DFT results

Formula; Space group; Theory; Formation energy [eV per atom]
SbPS4; I-4; AM05; -0.09